DFT results

- USn in P63/mmc: PBEsol E_form 0.51 eV/atom
- Mg2Zn2SiGeO8 in Cm, at 16 GPa: PBEsol electron effective mass 0.33 m₀
- Mg₂Hg₃Te₅ in No. 119, +1.6% biaxial strain in the (001) plane, other dimensions held: PBEsol (remark: doubtful: the gap is so narrow that the bands may be inverted) electron effective mass 0.03 m₀
- Ga5InN6 in Pmm2: DSH calculated direct gap Eg,dir 2.480 eV
- HfTiO4 in P-421m, -0.8% biaxial strain in the (001) plane: MS2 volume per atom 11.3 Å^3/atom
- Sn₆CuTe₂ in No. 189: HSE06 volume per atom 27.2 Å^3/atom
- KScTe₂ in No. 166: AM05 (remark: without LO-TO splitting) top zone-centre optical mode 234 cm^-1
- In2AlAs3 in I4/mmm: PBEsol B0 76 GPa
- CaMgNiGa₂ in No. 123, at 3 GPa: OFR2 average DOS within approximately ±0.2 eV of the Fermi level 0.464 states/eV per atom
- Na₂LaInSe₄ in No. 10: r2SCAN E_form -1.48 eV/atom
- Y₂BiTe in No. 74: PBEsol average DOS within approximately ±0.4 eV of the Fermi level 0.407 states/eV per atom, energy difference ΔE with respect to the R3̄m ordered configuration -2.492 meV atom⁻¹
- Li2SiSe2S in Cmc21: r2SCAN mass per unit volume 2.958 g cm⁻³, mean nearest-neighbor separation 2.313 Å, cell length a 12.32 Å, b-axis length 7.020 Å, c 6.021 Å, mean Li-site bond distance (CN = 4) 2.552 Å
- ZnZrF₆ in No. 163: WC (remark: doubtful: it includes the strain energy of another functional's geometry) E_form -3.18 eV/atom
- C₁₄H₁₈Au₂Cl₄N₂ in No. 12: HSE06+D3 calculated direct gap Eg,dir 2.737 eV
- InGaAsSb in P3m1: SCAN volume per atom 28.4 Å^3/atom
- Sc₂Ga₄AlInO₁₂ in No. 5, -1% uniaxial strain along [100]: PBEsol electron effective mass 0.34 m₀
- NiAg₂Mn₂O₆ in No. 146: HSE06 (remark: doubtful: it includes the strain energy of another functional's geometry) E_form -1.20 eV/atom
- InGeSb in No. 8: PET-OMat-S (machine-learned potential) volume per atom 25.8 Å^3/atom
- CrRuP in No. 62, at 7.5 GPa: r2SCANh calculated direct gap Eg,dir 0.651 eV, maximum local spin moment 3.385 μB, median photon energy hν for optical transitions 2.589 eV
- Nb₅Pt₃ in No. 115: r2SCAN E_form -0.51 eV/atom
- Sr₂MgHg₃ in No. 8: r2SCAN mean Hg-site bond distance (CN = 4) 3.007 Å
- Rh₂MnIn in No. 123: HSE06 maximum local spin moment 4.250 μB
- KSn2As2 in R-3m: PBEsol volume per atom 27.9 Å^3/atom
- Y₂OsPt₃Si₄ in No. 115, -1.2% biaxial strain in the (001) plane: HSE06 calculated band gap 0.00 eV
- LaBiCu₂O₄ in No. 164: SevenNet-l3i5 (machine-learned potential) lowest q = 0 optical phonon frequency ν_opt (minus sign if imaginary) 21.88 cm^-1
- Cs₂Na₃Br₅ in No. 12: RS-DDH calculated band gap 6.76 eV
- C4H8N2S2 in C2/c, at 2 GPa: r2SCAN+rVV10 electron effective mass 1.17 m₀
- Sr₂CaCoS₆ in No. 14, no spin: HSEsol (remark: doubtful: it includes the strain energy of another functional's geometry) ΔE vs. the FM-initialized calculation -152.1 meV per Co atom
- Sn3SeTe2 in P-3m1, P-3m1 order with 17% unlike pairs: PBEsol mass per unit volume 6.539 g cm⁻³, mean nearest-neighbor separation 3.069 Å, cell length a 4.354 Å, c 21.35 Å
- Mn₃Pd in No. 115: PBEsol mass per unit volume 8.785 g cm⁻³, mean nearest-neighbor separation 2.585 Å, cell length a 3.653 Å, c 3.843 Å, mean Pd-site bond distance (CN = 12) 2.629 Å
- Sn₅SSe₅Te₄ in No. 156, -1% biaxial strain in the (0001) plane: r2SCAN+D3(BJ) volume per atom 28.1 Å^3/atom
- γ-PbGe₄O₉, +1.2% uniaxial strain along [100]: HSE06 calculated band gap 5.30 eV